r2SCAN+U gives Ba2 H6 Mn1 O16 P4 (No. 14) an n-type DOS effective mass of 0.30 m_e, an effective density of states for electrons at T = 300 K of 4.2e+18 per cm³, an E(next same-spin CB) − E(lowest CB) of 0.96 eV, an energy of the opposite-spin conduction band minimum above the CBM of 0.17 eV, an effective mass of holes of 31 m_e and a hole DOS effective mass of 10 m_e.
r2SCAN+rVV10 gives Bi3 Pa1 Se8 Tl3 (No. 166) an n-type DOS effective mass of 0.44 m_e, an effective density of states for electrons at T = 300 K of 7.4e+18 per cm³, an E(next same-spin CB) − E(lowest CB) of 0.09 eV, an effective mass of holes of 19 m_e, a hole DOS effective mass of 12 m_e and a Nv at 300 K of 1.1e+21 per cm³.
r2SCAN+U gives Fe1 Mg1 O4 Rh1 (No. 91) an n-type DOS effective mass of 3.6 m_e, an effective density of states for electrons at T = 300 K of 1.7e+20 per cm³, an E(next same-spin CB) − E(lowest CB) of 0.06 eV, an effective mass of holes of 3.6 m_e, a hole DOS effective mass of 3.4 m_e and a Nv at 300 K of 1.6e+20 per cm³.
r2SCAN+rVV10 predicts that Ag2 Br6 Cs2 Mg1 (No. 166) has an n-type DOS effective mass of 0.29 m_e, an effective density of states for electrons at T = 300 K of 4e+18 per cm³, a spacing of the two lowest CBs of 1.56 eV, an effective mass of holes of 2.2 m_e, a hole DOS effective mass of 7.2 m_e and a Nv at 300 K of 4.8e+20 per cm³.
r2SCAN+rVV10 gives C16H14ClNO (No. 4) an n-type DOS effective mass of 11 m_e, an effective density of states for electrons at T = 300 K of 9.7e+20 per cm³, a spacing of the two lowest CBs of 0.00 eV, an effective mass of holes of 20 m_e, a hole DOS effective mass of 16 m_e and a Nv at 300 K of 1.7e+21 per cm³.
r2SCAN+rVV10 gives Au1 Cu1 Rb2 S2 (No. 12) an n-type DOS effective mass of 0.68 m_e, an effective density of states for electrons at T = 300 K of 1.4e+19 per cm³, a spacing of the two lowest CBs of 0.31 eV, an effective mass of holes of 0.51 m_e, a hole DOS effective mass of 2.7 m_e and a Nv at 300 K of 1.1e+20 per cm³.
r²SCAN predicts that CeAl4C4 (I4/m) has an n-type DOS effective mass of 6.8 m_e, an effective density of states for electrons at T = 300 K of 4.4e+20 per cm³, a spacing of the two lowest CBs of 0.10 eV, an effective mass of holes of 1.4 m_e, a hole DOS effective mass of 5.3 m_e and a Nv at 300 K of 3.1e+20 per cm³.
r2SCAN+rVV10 predicts that Br6 La3 N1 (No. 61) has an n-type DOS effective mass of 11 m_e, an effective density of states for electrons at T = 300 K of 9e+20 per cm³, a spacing of the two lowest CBs of 0.00 eV, an effective mass of holes of 3.4 m_e, a hole DOS effective mass of 3.8 m_e and a Nv at 300 K of 1.9e+20 per cm³.
r2SCAN+rVV10 gives Ba1 Rb2 Se4 Th1 (No. 10) an n-type DOS effective mass of 0.89 m_e, an effective density of states for electrons at T = 300 K of 2.1e+19 per cm³, a spacing of the two lowest CBs of 0.77 eV, an effective mass of holes of 1.1 m_e, a hole DOS effective mass of 1.6 m_e and a Nv at 300 K of 5.3e+19 per cm³.
r²SCAN gives La2 Mo2 O9 (No. 1) an n-type DOS effective mass of 13 m_e, an effective density of states for electrons at T = 300 K of 1.1e+21 per cm³, a spacing of the two lowest CBs of 0.08 eV, an effective mass of holes of 6.8 m_e, a hole DOS effective mass of 9.9 m_e and a Nv at 300 K of 7.8e+20 per cm³.
r²SCAN predicts that Ca1 Ga2 O7 Sb2 (No. 155) has an n-type DOS effective mass of 3.6 m_e, an effective density of states for electrons at T = 300 K of 1.7e+20 per cm³, a spacing of the two lowest CBs of 1.19 eV, an effective mass of holes of 2.6 m_e, a hole DOS effective mass of 3.7 m_e and a Nv at 300 K of 1.8e+20 per cm³.
r2SCAN+rVV10 predicts that Ho3 K3 Pa1 S8 (No. 166) has an n-type DOS effective mass of 0.78 m_e, an effective density of states for electrons at T = 300 K of 1.7e+19 per cm³, an E(next same-spin CB) − E(lowest CB) of 0.12 eV, a hole DOS effective mass of 17 m_e, a Nv at 300 K of 1.7e+21 per cm³ and a splitting between the top valence band and the next same-spin band of 2.26 eV.
r2SCAN+rVV10 predicts that Cl1 I2 (No. 5) has an n-type DOS effective mass of 1.4 m_e, an effective density of states for electrons at T = 300 K of 4.1e+19 per cm³, a spacing of the two lowest CBs of 0.36 eV, an effective mass of holes of 1.9 m_e, a hole DOS effective mass of 7.2 m_e and a Nv at 300 K of 4.8e+20 per cm³.
r2SCAN+U predicts that CsFeCl3·2H2O (No. 54) has an n-type DOS effective mass of 21 m_e, an effective density of states for electrons at T = 300 K of 2.4e+21 per cm³, an E(next same-spin CB) − E(lowest CB) of 0.00 eV, an effective mass of holes of 11 m_e, a hole DOS effective mass of 10 m_e and a Nv at 300 K of 8.3e+20 per cm³.
r²SCAN predicts that BiRhS (P213) has an n-type DOS effective mass of 2.8 m_e, an effective density of states for electrons at T = 300 K of 1.2e+20 per cm³, a spacing of the two lowest CBs of 0.00 eV, an effective mass of holes of 0.44 m_e, a hole DOS effective mass of 2.2 m_e and a Nv at 300 K of 8.4e+19 per cm³.
r2SCAN+rVV10 gives Rb4OBrCl (Cmcm) an n-type DOS effective mass of 0.43 m_e, an effective density of states for electrons at T = 300 K of 7.2e+18 per cm³, a spacing of the two lowest CBs of 1.61 eV, an effective mass of holes of 1.4 m_e, a hole DOS effective mass of 5.8 m_e and a Nv at 300 K of 3.5e+20 per cm³.
r2SCAN+rVV10 gives Fr2 Se2 Zn1 (No. 72) an n-type DOS effective mass of 0.21 m_e, an effective density of states for electrons at T = 300 K of 2.4e+18 per cm³, a spacing of the two lowest CBs of 1.53 eV, an effective mass of holes of 2.1 m_e, a hole DOS effective mass of 4.7 m_e and a Nv at 300 K of 2.6e+20 per cm³.
r2SCAN+rVV10 predicts that C6H8O5 (No. 13) has an n-type DOS effective mass of 1.4 m_e, an effective density of states for electrons at T = 300 K of 4.3e+19 per cm³, a spacing of the two lowest CBs of 0.03 eV, an effective mass of holes of 7.1 m_e, a hole DOS effective mass of 10 m_e and a Nv at 300 K of 7.9e+20 per cm³.
r²SCAN gives In1 Mg2 O6 V1 (No. 146) an n-type DOS effective mass of 5.8 m_e, an effective density of states for electrons at T = 300 K of 3.5e+20 per cm³, a spacing of the two lowest CBs of 0.23 eV, an effective mass of holes of 2.2 m_e, a hole DOS effective mass of 3.8 m_e and a Nv at 300 K of 1.9e+20 per cm³.
r2SCAN+rVV10 gives C7H8N2O3S (No. 2) an n-type DOS effective mass of 9.3 m_e, an effective density of states for electrons at T = 300 K of 7.1e+20 per cm³, a spacing of the two lowest CBs of 0.01 eV, an effective mass of holes of 10 m_e, a hole DOS effective mass of 7.9 m_e and a Nv at 300 K of 5.5e+20 per cm³.
r2SCAN+rVV10 gives Np1 Rb2 S6 Tb2 (No. 12) an n-type DOS effective mass of 6.1 m_e, an effective density of states for electrons at T = 300 K of 3.8e+20 per cm³, an E(next same-spin CB) − E(lowest CB) of 0.01 eV, an effective mass of holes of 6.5 m_e, a hole DOS effective mass of 8.4 m_e and a Nv at 300 K of 6.1e+20 per cm³.
r²SCAN gives Ba1 In2 O4 (No. 14) an n-type DOS effective mass of 0.29 m_e, an effective density of states for electrons at T = 300 K of 3.9e+18 per cm³, a spacing of the two lowest CBs of 1.14 eV, an effective mass of holes of 2.1 m_e, a hole DOS effective mass of 5.4 m_e and a Nv at 300 K of 3.2e+20 per cm³.
r2SCAN+U gives Cs2UBr2F4 (Immm) an n-type DOS effective mass of 27 m_e, an effective density of states for electrons at T = 300 K of 3.6e+21 per cm³, an E(next same-spin CB) − E(lowest CB) of 0.19 eV, an energy of the opposite-spin conduction band minimum above the CBM of 0.51 eV, a hole DOS effective mass of 19 m_e and a Nv at 300 K of 2.1e+21 per cm³.
r2SCAN+rVV10 predicts that In2 Se5 Sn1 (No. 1) has an n-type DOS effective mass of 0.21 m_e, an effective density of states for electrons at T = 300 K of 2.3e+18 per cm³, a spacing of the two lowest CBs of 1.22 eV, an effective mass of holes of 0.91 m_e, a hole DOS effective mass of 1.6 m_e and a Nv at 300 K of 5e+19 per cm³.